Formula	Space group	Theory	Volume per atom [Å^3/atom]
ordered GaP0.5Sb0.5	P-4m2	DFT (LDA)	23.5